Calculations on AlTaO4 [Cmmm, no. 65] with r2SCAN yield a single-crystal elastic constant C44 of 155 GPa, a single-crystal elastic constant C55 of 116 GPa and a single-crystal elastic constant C66 of 64.2 GPa.
Calculations on KGaSe2 [C2/c, no. 15] with r²SCAN+rVV10 yield a single-crystal elastic constant C11 of 48.2 GPa, a single-crystal elastic constant C12 of 25.9 GPa, a single-crystal elastic constant C13 of 19.0 GPa, a single-crystal elastic constant C22 of 48.1 GPa, a single-crystal elastic constant C23 of 18.9 GPa and a single-crystal elastic constant C33 of 47.9 GPa.
Calculations on NbOBr2Cl [C2] with r²SCAN+rVV10 yield a single-crystal elastic constant C11 of 24.9 GPa, a single-crystal elastic constant C12 of 6.9 GPa, a single-crystal elastic constant C13 of 4.6 GPa, a single-crystal elastic constant C22 of 86.3 GPa, a single-crystal elastic constant C23 of 10.4 GPa and a single-crystal elastic constant C33 of 35.7 GPa.
Calculations on Sr2LaZn9 [R-3m, no. 166] with r2SCAN yield a single-crystal elastic constant C11 of 79.5 GPa, a single-crystal elastic constant C12 of 48.6 GPa, a single-crystal elastic constant C13 of 40.9 GPa, a single-crystal elastic constant C33 of 94.2 GPa, a single-crystal elastic constant C44 of 29.1 GPa and a single-crystal elastic constant C14 of -3.9 GPa.